Calculated properties

tantalum vanadium boride (TaVB3) in Cmcm, orthorhombic, (0 0 1) surface plane, 9.1 Å thick film | TM | workfunction: 4.62 eV